Relaxed structures from a DFT study of an N dangling bond (backed by two Ga and one Al) near the interface of Si3N4 on the polar faces of Al0.25Ga0.75N

They can include metastable forms and reference structures, such as a clean host or a free molecule. Learned potentials proposed many of the starting structures, and made any amorphous part.

A reaction's end (Al20Ga55H23N146Si50), relaxed in HSE06:
294
Lattice="11.4786 0 0 -0.4415 11.4701 0 -0.3003 -0.2072 23.7841" pbc="T T T"
H 7.309 10.305 0.02
N 10.201 1.203 0.472
N 0.044 6.634 0.529
N 9.178 4.41 0.675
N 6.995 1.98 0.8
N 3.835 2.715 0.83
N 0.756 3.525 0.833
N 6.095 5.025 0.767
N 10.567 9.684 0.829
N 4.308 11.074 0.767
N 8.312 7.373 0.921
N 5.257 8.041 0.936
N 2.125 8.902 0.856
N 1.639 0.418 0.957
N 3.105 5.805 0.977
N 7.477 10.42 1.007
Ga 8.747 2.499 1.242
Ga 10.146 7.859 1.333
Al 9.256 10.972 1.319
Ga 6.542 0.272 1.419
Ga 3.367 0.893 1.433
Al 0.409 1.681 1.354
Ga 5.69 3.19 1.398
Ga 10.956 4.874 1.391
Ga 7.839 5.574 1.442
Ga 1.789 7.052 1.38
Al 0.841 10.192 1.428
Ga 2.582 4.091 1.461
Al 4.772 6.267 1.466
Ga 3.906 9.328 1.499
Ga 6.998 8.632 1.554
N 9.231 10.938 3.236
N 0.36 1.758 3.271
N 8.795 2.516 3.251
N 10.967 4.848 3.305
N 10.106 7.842 3.294
N 0.864 10.078 3.333
N 6.53 0.204 3.368
N 3.498 0.955 3.381
N 5.665 3.321 3.356
N 2.578 4.052 3.406
N 7.83 5.547 3.366
N 4.831 6.327 3.382
N 1.735 7.113 3.374
N 3.901 9.322 3.424
N 6.955 8.614 3.459
Ga 1.69 0.449 3.915
Ga 10.101 1.243 3.94
Ga 7.001 2.012 3.925
Ga 9.206 4.287 3.949
Al 3.044 5.828 3.921
Ga 10.549 9.648 3.932
Ga 3.907 2.754 3.989
Ga 0.805 3.521 3.964
Al 6.093 5.054 3.977
Ga -0.031 6.607 3.993
Ga 8.336 7.341 3.98
Al 5.22 8.079 4.017
Al 2.142 8.855 3.999
Ga 7.457 10.436 3.971
Ga 4.348 11.143 4.035
N 3.001 5.842 5.848
N 1.697 0.461 5.89
N 10.1 1.227 5.893
N 6.991 1.957 5.899
N 3.897 2.749 5.93
N 0.777 3.544 5.919
N 9.255 4.299 5.899
N 6.111 5.041 5.861
N -0.029 6.558 5.942
N 8.338 7.359 5.915
N 5.195 8.128 5.895
N 2.166 8.851 5.899
N 10.537 9.65 5.883
N 7.425 10.455 5.922
N 4.371 11.129 5.985
Al 6.55 0.213 6.531
Ga 8.764 2.497 6.511
Ga 5.671 3.256 6.532
Ga 2.571 4.05 6.52
Al 10.985 4.8 6.523
Ga 7.877 5.556 6.498
Ga 4.776 6.318 6.514
Al 1.724 7.093 6.49
Ga 10.116 7.873 6.534
Ga 6.979 8.643 6.504
Al 3.897 9.364 6.523
Ga 0.834 10.146 6.546
Ga 9.213 10.916 6.543
Ga 3.455 0.963 6.562
Ga 0.387 1.737 6.555
N 6.539 0.215 8.435
N 10.993 4.788 8.418
N 7.829 5.551 8.433
N 1.728 7.094 8.38
N 6.947 8.625 8.448
N 3.924 9.328 8.412
N 3.425 0.999 8.524
N 0.418 1.699 8.526
N 8.759 2.5 8.453
N 5.633 3.282 8.489
N 2.613 4.006 8.481
N 4.828 6.313 8.473
N 10.107 7.909 8.475
N 0.847 10.19 8.519
N 9.213 10.913 8.494
Ga 9.2 4.308 9.027
Al 6.108 5.031 9.049
Ga -0.037 6.601 9.024
Ga 8.315 7.358 9.014
Al 5.224 8.088 9.027
Ga 10.089 1.234 9.107
Ga 6.982 1.997 9.09
Al 3.899 2.757 9.101
Ga 0.845 3.514 9.129
Ga 3.023 5.813 9.088
Ga 2.155 8.856 9.107
Ga 7.428 10.407 9.084
Ga 4.312 11.132 9.062
Al 1.719 0.452 9.165
Ga 10.561 9.692 9.189
N 6.128 4.998 10.943
N -0.019 6.64 10.947
N 8.342 7.379 10.922
N 5.211 8.083 10.914
N 10.068 1.294 11.05
N 3.902 2.764 11
N 9.195 4.311 10.95
N 2.964 5.84 11.035
N 7.43 10.409 11.047
N 4.265 11.045 11.002
N 1.687 0.45 11.088
N 7.038 1.979 11.06
N 0.82 3.495 11.125
N 2.177 8.805 11.075
N 10.557 9.753 11.208
Ga 10.968 4.863 11.524
Ga 6.465 0.166 11.59
Al 0.353 1.707 11.644
Al 8.786 2.577 11.575
Ga 5.669 3.227 11.626
Ga 7.86 5.618 11.579
Ga 4.782 6.269 11.555
Ga 10.097 7.898 11.6
Ga 6.982 8.593 11.562
Al 3.925 9.262 11.598
Ga 3.476 0.965 11.702
Al 1.668 7.07 11.673
Ga 2.603 4.056 11.779
Ga 9.131 11.026 11.752
Ga 0.942 10.116 11.863
H 0.237 1.507 13.222
H 3.711 1.121 13.285
N 6.095 0.024 13.423
N 8.942 2.944 13.38
N 10.794 5.198 13.45
N 6.973 8.274 13.448
N 8.074 5.765 13.493
N 5.007 6.101 13.452
N 1.385 7.156 13.545
N 9.984 7.811 13.492
N 4.052 8.686 13.55
N 5.569 3.138 13.73
N 2.946 4.279 13.656
N 9.018 0.005 13.805
N 1.569 9.833 13.811
H 6.539 3.393 13.945
H -0.02 4.534 13.874
Si 9.15 4.564 13.926
H 4.258 9.618 13.941
Si 8.388 7.408 14.003
Si 5.482 7.612 14.038
Si -0.222 6.839 14.11
Si 4.546 4.651 14.213
H 0.449 2.65 14.303
Si 2.376 8.347 14.31
H 9.317 10.983 14.357
Si 5.608 1.353 14.451
Si 6.954 11.196 14.486
Si 8.84 1.726 14.564
N 0.552 3.39 15.006
N 7.261 1.391 15.148
Si 2.171 3.907 15.122
Si 0.896 10.607 15.107
N 1.527 0.808 15.378
N 10.672 10.656 15.527
N 9.201 4.316 15.592
N 3.367 2.747 15.704
N 5.682 7.658 15.749
N 8.456 7.855 15.709
N 4.659 0.478 15.767
N 10.1 1.84 15.764
N 6.583 10.183 15.784
N 4.695 4.84 15.944
N -0.396 6.789 15.861
Si 10.614 3.461 16.021
N 2.802 8.05 16.001
Si -0.097 0.812 16.132
Si 3.023 1.186 16.142
H 9.038 5.106 16.2
N 1.938 5.256 16.25
Si 7.028 8.593 16.285
Si 9.798 7.584 16.744
Si 4.367 7.935 16.741
N 1.278 10.024 16.744
Si 4.529 3.35 16.839
Si 5.265 10.871 16.772
H 6.409 2.061 16.92
Si 0.481 5.753 17
Si 3.432 5.399 17.052
Si -0.372 10.203 17.145
Si 2.504 9.165 17.44
N 4.236 9.582 17.371
N 11.061 4.218 17.463
N 5.685 2.366 17.575
H 6.801 6.056 17.695
N 2.591 1.363 17.787
N 10.29 8.919 17.782
N -0.148 0.318 17.856
N 9.393 6.434 17.938
N 4.046 6.709 17.945
N 6.84 0.127 18.027
N 7.077 8.775 18.001
N 3.492 4.011 18.057
H 2.03 0.628 18.189
N 0.59 6.754 18.429
H 8.742 2.146 18.521
Si 7.923 5.997 18.647
Si 7.363 10.367 18.724
Si 2.67 2.737 18.795
Si 10.057 3.896 18.901
Si 5.902 1.288 19.003
N 9.647 2.214 18.975
N 8.35 4.434 19.195
Si 10.559 6.519 19.223
N 2.103 8.849 19.176
Si 10.362 0.69 19.272
N 8.972 10.68 19.348
Si 10.1 9.303 19.48
Si 6.496 8.131 19.562
Si 4.266 6.285 19.663
N 4.977 -0.052 19.804
N 1.293 3.036 19.819
Si 1.591 7.268 19.772
N 10.925 4.985 19.928
N 3.804 2.305 19.986
N 5.417 4.914 20.026
N 2.549 5.861 20.103
N 7.489 6.865 20.098
N 4.888 7.936 20.108
N 6.39 2.491 20.22
N 9.883 7.782 20.162
N 6.636 9.76 20.164
Si 7.102 4.058 20.292
N 2.134 0.325 20.354
N -0.031 9.894 20.429
Si 1.713 10.069 20.414
Si 1.119 4.664 20.459
Si 4.889 3.376 20.611
Si 4.783 9.754 20.641
Si 3.767 0.738 20.652
Si 1.126 1.606 20.902
H -0.388 10.706 20.946
N 10.987 0.939 20.995
Si 8.684 7.378 21.316
H 0.132 8.221 21.329
N 0.678 7.363 21.38
N 3.139 9.903 21.505
Si 7.259 10.096 21.764
N 8.374 0.279 22.019
N 7.352 4.314 22.031
N 0.773 4.834 22.177
N 9.54 6.033 22.21
N 8.193 8.745 22.174
N 5.528 10.154 22.247
H 7.57 0.827 22.34
N 4.066 0.944 22.33
N 4.51 3.65 22.269
H 3.387 7.526 22.333
Si 9.813 1.256 22.375
N 1.668 2.302 22.39
N 10.112 3.036 22.381
H 5.504 6.137 22.393
Si -0.173 6.242 22.485
Si 8.96 4.405 22.685
H 3.246 6.883 22.684
Si 5.774 4.746 22.795
Si 4.052 10.832 22.8
Si 3.422 2.417 22.892
Si 0.371 3.354 22.893
H 1.893 8.682 23.621
H 10.222 9.461 23.591
H 7.954 7.331 23.696
H 4.98 7.875 23.702
